Calculated properties

crystal & symmetry & case & functional & remark & result \\
\hline
Al1 B1 Sb2 & #160 & - & MACE-MPA-0 (machine-learned potential) & - & V/N 24 Å3/atom \\
Mg2Zn2TeSe3 & Fmm2 & +0.75% biaxial strain in the (001) plane & PBE+D3(BJ) & - & CBM effective mass 0.14 mₑ \\
Zn4ZrSb2As2 & P4/mmm & +1.5% biaxial strain in the (001) plane & DFT-PBE & doubtful & E(ε) − E(0) 3.473 meV/atom \\
CdZnHg2Te4 & P-42m & - & DFT (LDA) & - & calculated bandgap 0.0 eV \\